With DFT (PBEsol), we obtain for a sheet of WMoTe4 (+4.8% biaxial strain in its plane) an energy difference ΔE with respect to the unstrained lattice of 59.61 meV per atom and an avg. in-plane σ_2D (tension > 0) of 4.993 N/m.
Calculations on SiGe [Imm2] (-2.25% isotropic strain within the (100) plane) with GFN1-xTB (tight binding) yield an energy difference ΔE with respect to the unstrained lattice of 10.93 meV per atom and an average in-plane stress (tensile positive) of -3.326 GPa.
With HSEsol, we obtain for ScGaP2O8 [P-4] (+2% biaxial strain in the (001) plane) (remark: doubtful: it includes the strain energy of another functional's geometry) an energy difference ΔE with respect to the unstrained lattice of 0.636 meV per atom.
Calculations on Zn2STe [P3m1] (-0.75% uniaxial strain along [1-100]) with DFT (PBEsol) yield an energy difference ΔE with respect to the unstrained lattice of 0.447 meV per atom and a uniaxial stress (tension positive) of -0.550 GPa.
Calculations on Al5GaP3As3 [P3m1] (+1% isotropic strain within the (0001) plane) with PET-OMat-S (machine-learned potential) yield an energy difference ΔE with respect to the unstrained lattice of 2.226 meV per atom and an average in-plane stress (tensile positive) of 1.586 GPa.
With SCAN, we obtain for KLiNb2O6 (potassium lithium niobium oxide) [R3m] (+1.6% (0001) biaxial strain, out-of-plane dimension fixed) an energy difference ΔE with respect to the unstrained lattice of 3.310 meV per atom and an average in-plane stress (tensile positive) of 2.283 GPa.
Calculations on Cu2Li2NCl [Immm] (+1% isotropic strain within the (010) plane) with r2SCAN meta-GGA yield an energy difference ΔE with respect to the unstrained lattice of 0.606 meV per atom and an average in-plane stress (tensile positive) of 0.594 GPa.
Calculations on cubic stannous telluride (+2% isotropic strain within the (001) plane) with PET-OMat-S (machine-learned potential) yield an energy difference ΔE with respect to the unstrained lattice of 8.411 meV per atom and an average in-plane stress (tensile positive) of 1.902 GPa.
Calculations on ZnHg6SeTe6 [R3m] (uniaxial ε_[0001] = +2%, ε_⊥ = 0) with optB88-vdW yield an energy difference ΔE with respect to the unstrained lattice of 3.083 meV per atom and a uniaxial stress (tension positive) of 1.401 GPa.
Calculations on a 2D sheet of bismuth(III) chloride (both in-plane lattice constants changed by -1.2%) with PET-OMat-S (machine-learned potential) yield an energy difference ΔE with respect to the unstrained lattice of 0.944 meV per atom and an avg. in-plane σ_2D (tension > 0) of -0.231 N/m.
Calculations on Ga5AlP6 (gallium aluminum phosphide) [Cm] (shear strain of +1.5% between the [001] and [010] directions) with PET-OMAD-S (machine-learned potential) yield an energy difference ΔE with respect to the unstrained lattice of 0.724 meV per atom and a shear stress σ_s of 0.744 GPa.
With MACE-MPA-0 (machine-learned potential), we obtain for MgZn4O5 (magnesium zinc oxide) [R-3m] (-1.5% isotropic strain within the (0001) plane) an energy difference ΔE with respect to the unstrained lattice of 4.800 meV per atom and an average in-plane stress (tensile positive) of -5.181 GPa.
With DFT-LDA, we obtain for VFeP2S6 [C2] (-1% biaxial strain in the (001) plane) (remark: doubtful: it includes the strain energy of another functional's geometry) an energy difference ΔE with respect to the unstrained lattice of -10.31 meV per atom.
With r2SCAN+D3(BJ), we obtain for Hf2TiSe4Te2 [P3m1] (+2.4% biaxial strain in the (0001) plane, other dimensions held) an energy difference ΔE with respect to the unstrained lattice of 11.19 meV per atom and an average in-plane stress (tensile positive) of 2.803 GPa.
With r2SCAN meta-GGA, we obtain for BN [F-43m] (+2.4% uniaxial strain along [110]) an energy difference ΔE with respect to the unstrained lattice of 9.290 meV per atom and a uniaxial stress (tension positive) of 20.59 GPa.
With DFT (PBE), we obtain for the Au-Cu-Sn compound AuCuSn8 [C222] (uniaxial strain ε = -0.5% along [010]) (remark: doubtful: the k-mesh, or the interpolation on it, may be too coarse) an energy difference ΔE with respect to the unstrained lattice of 0.150 meV per atom and a uniaxial stress (tension positive) of -0.305 GPa.
Calculations on the Ir-In compound IrIn2 [Fddd] (+1.6% isotropic strain within the (010) plane) with SevenNet-0 (machine-learned potential) yield an energy difference ΔE with respect to the unstrained lattice of 1.870 meV per atom and an average in-plane stress (tensile positive) of 0.953 GPa.
With r2SCAN meta-GGA, we obtain for a sheet of Pb2SSe (-1% uniaxial strain in its plane, at right angles to a shortest lattice vector) an energy difference ΔE with respect to the unstrained lattice of 0.348 meV per atom and a 2D uniaxial stress σ (positive in tension) of -0.248 N/m.
Calculations on FeSi-type RuSi [P213] (+3.6% biaxial strain in the (001) plane) with DFT (PBEsol) yield an energy difference ΔE with respect to the unstrained lattice of 29.89 meV per atom and an average in-plane stress (tensile positive) of 9.855 GPa.
Calculations on α-gallium sesquioxide [R-3c] (uniaxial strain ε = +1.2% along [0001]) with MACE-MPA-0 (machine-learned potential) yield an energy difference ΔE with respect to the unstrained lattice of 1.110 meV per atom and a uniaxial stress (tension positive) of 2.981 GPa.
Calculations on Ge3SiO8 [Cmmm] (+3% isotropic strain within the (001) plane) with DFT (PBEsol) yield an energy difference ΔE with respect to the unstrained lattice of 17.21 meV per atom and an average in-plane stress (tensile positive) of 9.779 GPa.
With DFT (PBEsol), we obtain for a 2D sheet of BiInBr6 (bismuth indium bromide) (both in-plane lattice constants changed by +2.4%) an energy difference ΔE with respect to the unstrained lattice of 3.069 meV per atom and an avg. in-plane σ_2D (tension > 0) of 0.433 N/m.
With DFT (PBEsol), we obtain for La4LuSc3O12 (lanthanum lutetium scandium oxide) [P-1] (shear strain of +3% between the [010] and [100] directions) an energy difference ΔE with respect to the unstrained lattice of 3.012 meV per atom and a shear stress σ_s of 2.396 GPa.
With r2SCAN meta-GGA, we obtain for Ga5InAs5Sb [P3m1] (+1.2% isotropic strain within the (0001) plane) an energy difference ΔE with respect to the unstrained lattice of 3.144 meV per atom and an average in-plane stress (tensile positive) of 1.752 GPa.